First-principles data

## bare anatase TiO2(101), surface Ti atom (bonded to 5 O, and to Cl of the adsorbate; 0.8 Å below the adsorbate-free surface's top heavy atom; one of 2 alike) beside reacted SiHCl3 (split into Cl2HSi (on O and Ti) and Cl (on Ti)), coverage 0.86 per nm²
r2SCAN ΔSCF on r2SCAN+rVV10 geometries results
remark: its lab check passed, but had no case like this; other products may be lower; less sure for a transition metal in a compound
XPS chemical shift of Ti 2p3/2 from the substrate component: -0.16 eV
Ti 2p3/2 XPS shift due to initial-state effects, measured from the substrate's own peak: -0.35 eV
final-state component of the Ti 2p3/2 CLS (referenced to the substrate line): 0.19 eV

## bare amorphous Al2O3, Ti atom (bonded to 4 Cl, and to 2 O of the surface) of intact adsorbed TiCl4, coverage 0.90 per nm²
r2SCAN ΔSCF on r2SCAN+rVV10 geometries results
remark: not checked against measurements; one small patch, and a learned potential made the glass; at best metastable, as a reacted form is lower; less sure, as electrons probably drifted into a level that the hole pulls down; less sure for a transition metal in a compound
shift in Ti 2p3/2 core ionisation energy relative to titanium attached to 4 Cl in TiCl4 gas: -0.81 eV
final-state contribution to the Ti 2p3/2 core-level shift relative to Ti bonded to 4 Cl in gas-phase TiCl4: -1.35 eV

## hydroxylated monoclinic ZrO2(-111), with 4.5 bridging OH per nm², Ti atom (bonded to 4 N, and to O of the surface) of intact adsorbed Ti(NMe2)4, coverage 0.75 per nm²
HSE06 ΔSCF on r2SCAN+rVV10 geometries results
remark: not checked against measurements; a bond of the surface opens; less sure for a transition metal in a compound
core-level Ti 2p3/2 binding-energy shift (relative to Ti bonded to 4 N in gaseous Ti(NMe2)4): 0.35 eV

## fluorinated monoclinic HfO2(001), with 7.6 bridging F per nm², Ti atom (bonded to 4 Cl, and to O of the surface) of intact adsorbed TiCl4, coverage 0.95 per nm²
HSE06 ΔSCF on r2SCAN+rVV10 geometries results
remark: not checked against measurements; one of several forms of this termination; the surface is metastable, as it has a lower form; less sure, as electrons probably drifted into a level that the hole pulls down; less sure for a transition metal in a compound
shift in Ti 2p3/2 core ionisation energy relative to titanium attached to 4 Cl in TiCl4 gas: -0.83 eV

## (10-10) surface of AlN with one NH2 group bound to each outermost aluminum atom and one hydrogen atom to each outermost nitrogen atom, Ti atom (bonded to 4 Cl, and to 2 N of the surface) of intact adsorbed TiCl4, coverage 1.08 per nm²
r2SCAN ΔSCF on r2SCAN+rVV10 geometries results
remark: not checked against measurements; less sure, as electrons probably drifted into a level that the hole pulls down; less sure for a transition metal in a compound
shift in Ti 2p3/2 core ionisation energy relative to titanium attached to 4 Cl in TiCl4 gas: -3.18 eV
final-state contribution to the Ti 2p3/2 core-level shift relative to Ti bonded to 4 Cl in gas-phase TiCl4: -1.67 eV

## clean TiN(100), surface Ti atom (bonded to 5 N, and to B of the adsorbate; level with the adsorbate-free surface's top heavy atom) beside the adsorbed product of the step B2H6 → H* + B2H5* (B2H6 dissociates at its B-H bond), coverage 0.86 per nm²
RPBE ΔSCF on r2SCAN+rVV10 geometries results
remark: its lab check passed, but had no case like this; the product may have lower forms
XPS chemical shift of Ti 2p3/2 from the substrate component: 0.08 eV

## clean C54-TiSi2(001), surface Ti atom (bonded to 8 Si, and to Br of the adsorbate; 0.1 Å above the adsorbate-free surface's top heavy atom; one of 2 alike) beside reacted SiBr4 (split into Br2Si (on Si and Ti) and 2 × Br (on Ti)), coverage 0.64 per nm²
RPBE ΔSCF on r2SCAN+rVV10 geometries results
remark: its lab check passed, but had no case like this; the thin slab distorts; the surface is metastable, as it has a lower form; other products may be lower
XPS chemical shift of Ti 2p3/2 from the substrate component: 0.72 eV

## bare wurtzite ZnO(10-10), Ti atom (in C9H21O3Ti; bonded to 3 O, and to 2 O and Zn of the surface) of the adsorbed product of the step Ti(OiPr)4 → Ti(OiPr)3* + OiPr*, coverage 0.75 per nm²
PBEsol ΔSCF on r2SCAN+rVV10 geometries results
remark: not checked against measurements; the product may have lower forms; less sure, as electrons probably drifted into a level that the hole pulls down; less sure for a transition metal in a compound
core-level Ti 2p3/2 binding-energy shift (relative to Ti bonded to 4 O in gaseous Ti(OiPr)4): 0.53 eV